Simulation summary

- bare Mo(110), MoCl5 adsorbed on a full inhibitor layer of butylphosphonic acid (bound by BuPO3H2 → PC4H10O3* + ½ H2; 5.9 per nm²), less one molecule per cell,, 1.54 nm² cell: r2SCAN+rVV10 (remark: the adsorbed precursor is ionized, so this holds only at about one per cell; the reference layer relaxed to a lower form) shortest distance from the molecule's Cl to an inhibitor's H 2.63 Å, height of the precursor's Mo above the undisturbed layer's top heavy atom 1.6 Å, net Bader charge of the adsorbed molecule -0.83 e
- clean (100) surface of TiN, WCl5 adsorbed on a full inhibitor layer of butanethiol (bound by BuSH → C4H9S* + ½ H2; 5.6 per nm²), supercell area of 1.78 nm²: r2SCAN+rVV10 (remark: the reference layer relaxed to a lower form) shortest distance from the molecule's Cl to an inhibitor's H 2.85 Å, height of the precursor's W above the undisturbed layer's top heavy atom 3.6 Å, net Bader charge of the adsorbed molecule -0.34 e
- bare Cu(111), TaCl5 adsorbed on a full inhibitor layer of aniline (bound by aniline → C6H6N* + ½ H2; 5.4 per nm²), less one molecule per cell,, 1.48 nm² cell: r2SCAN+rVV10 shortest distance from the molecule's Cl to an inhibitor's H 2.89 Å, height of the precursor's Ta above the undisturbed layer's top heavy atom 3.3 Å, net Bader charge of the adsorbed molecule -0.13 e
- bare W(110), WCl5 adsorbed on a full inhibitor layer of acetylacetone (enol) (bound by Hacac → C5H7O2* + ½ H2; 2.7 per nm²), 1.48 nm² cell: r2SCAN+rVV10 (remark: the adsorbed precursor is ionized, so this holds only at about one per cell) shortest distance from the molecule's Cl to an inhibitor's H 2.73 Å, height of the precursor's W above the undisturbed layer's top heavy atom 3.0 Å, net Bader charge of the adsorbed molecule -0.56 e